Simulation summary

AM05 predicts that Cu3Ti2Hf in P-3m1, no. 164 (remark: doubtful: it includes the strain energy of another functional's geometry) has an energy of formation of 0.0 eV/atom.